{"formula": "Be2SnGeAs4", "sg": "I-4", "case": "Al on Ge's site, in the growth that favours it most", "xc": "r2SCAN with HSE06 band edges", "formation energy with the Fermi level at midgap [eV]": -0.28}
{"formula": "C₂₆H₂₈CdN₄O₈", "sg": "P1̄, triclinic", "case": "(1̄11)-oriented surface, outermost layer H, subsurface H (out of C₃H), C, HO (out of H₂O₂N), H (out of CH₃), CH₂ (out of CH₃), H, HO, HON (out of H₂O₂N), CH, H, CH₂, 3 C (out of C₃H), N, C₃H and 3 C, from the bulk band edges", "xc": "r2SCAN+rVV10", "E_vac − E_VBM [eV]": 5.34}
{"formula": "6H hexagonal perovskite MoCr₂Ba₃O₉", "case": "(101̄0)-oriented surface, outermost layer 2 O, subsurface Ba₂Cr₂O₂, from the bulk band edges", "xc": "r2SCAN+U", "CBM depth below vacuum [eV]": 2.73}
{"formula": "ThCr2Si2-type Co₂SrSi₂", "sg": "I4/mmm, tetragonal", "case": "(001)-oriented surface, outermost layer half a plane of Sr, subsurface Si", "xc": "r²SCAN", "outward displacement of the outermost Sr atoms relative to the slab centre [Å]": -0.14}
{"formula": "ferroelectric lithium niobate", "case": "antisite Li on the Nb sublattice (Li_{Nb})", "xc": "HSE", "remark": "further charges may be stable", "ε(+4/+1) − Ev [eV]": 0.83, "Ec − ε(+4/+1) [eV]": 4.30, "ε(+1/0) − Ev [eV]": 1.83, "Ec − ε(+1/0) [eV]": 3.29, "ε(0/−4) − Ev [eV]": 2.22, "Ec − ε(0/−4) [eV]": 2.91}
{"formula": "Mn-Co-Ga compound MnCo₄Ga₅", "sg": "P4/mmm, tetragonal", "case": "(001)-oriented surface, outermost layer half a plane of Mn, subsurface Ga", "xc": "r²SCAN", "work function [eV]": 3.98}
{"formula": "Y-In compound Y₂In", "sg": "P6₃/mmc, hexagonal", "case": "(101̄0)-oriented surface, outermost layer YIn, subsurface 2 Y", "xc": "r²SCAN", "magnetic moment within the atomic spheres of the uppermost Y atoms [Bohr magnetons]": 0.02}
{"formula": "cadmium silicon phosphide chalcopyrite", "case": "(110)-oriented surface, outermost layer P, subsurface CdSi, from the bulk band edges", "xc": "r²SCAN", "CBM depth below vacuum [eV]": 3.96}
{"formula": "Sb₂Te₂S", "sg": "Pnma, orthorhombic", "case": "(010)-oriented surface, outermost layer Sb₂Te₂S, subsurface Sb₂Te₂S", "xc": "r2SCAN+rVV10", "surface formation energy [J m-2]": 0.30}
{"formula": "Sr₂NiRhGe₂ (strontium nickel rhodium germanide)", "sg": "Ibam, orthorhombic", "xc": "r2SCAN+rVV10", "first-neighbor distance r(Ni–Ge) [Å]": 2.37, "first-neighbor distance r(Rh–Ge) [Å]": 2.44, "first-neighbor distance r(Sr–Ge) [Å]": 3.11}
{"formula": "Sr₂GaWO₆ (strontium gallium tungsten oxide)", "sg": "P2₁/c, monoclinic", "case": "(102̄)-oriented surface, outermost layer half a plane of Ga, subsurface O", "xc": "r2SCAN+U", "surface formation energy [J m-2]": 0.70}
{"formula": "TlCuSe (thallium copper selenide)", "sg": "P4/nmm, tetragonal", "case": "(100)-oriented surface, outermost layer half a plane of TlCuSe, subsurface TlCuSe", "xc": "r2SCAN+rVV10", "outward displacement of the outermost Cu atoms relative to the slab centre [Å]": -0.72, "outward displacement of the outermost Se atoms relative to the slab centre [Å]": 0.05, "outward displacement of the outermost Tl atoms relative to the slab centre [Å]": 0.49}